DFT results

According to r2SCAN+rVV10, LaPb2KBr8 (P2/m, No. 10) has a volume per atom of 37.2 A^3/atom.
At the r²SCAN level, InZnAg2Ba (Imm2, No. 44) shows a volume per atom of 24.9 A^3/atom.
At the r²SCAN level, MgIrCuZn (F-43m) shows a volume per atom of 13.8 A^3/atom.
At the r²SCAN level, Au5Ge2Bi2 (C2/m, No. 12) shows a volume per atom of 23.8 A^3/atom.
At the r²SCAN level, GaCo2Ge (Fm-3m, No. 225) shows a volume per atom of 11.8 A^3/atom.
At the r²SCAN level, Sn3PtIr2Y3 (P-62m, No. 189) shows a volume per atom of 21.2 A^3/atom.
According to r2SCAN+rVV10, AuSr6P2N (P21/c, No. 14) has a volume per atom of 29.3 A^3/atom.
According to r²SCAN, MgPtSn2 (P21/m) has a volume per atom of 21.4 A^3/atom.
According to r²SCAN, MoW7 (Im-3m, No. 229) has a volume per atom of 15.9 A^3/atom.
According to r²SCAN, BiIr2Mg8 (Cm, No. 8) has a volume per atom of 19.8 A^3/atom.
According to r²SCAN, In4Ba9H (I4/m, No. 87) has a volume per atom of 42.1 A^3/atom.
According to r²SCAN, NaLi2InCl6 (R3) has a volume per atom of 22.1 A^3/atom.
According to r2SCAN+rVV10, Cs3Na2InI6 (C2/m) has a volume per atom of 45.0 A^3/atom.
At the r2SCAN+rVV10 level, CeCs3Sb2Te6 (C2/m, No. 12) shows a volume per atom of 40.1 A^3/atom.
At the r²SCAN level, Sn2Pt2Ba (P4/nmm, No. 129) shows a volume per atom of 24.3 A^3/atom.
According to r2SCAN+rVV10, C10H15Cl2N3Zn (P-1) has a volume per atom of 9.9 A^3/atom.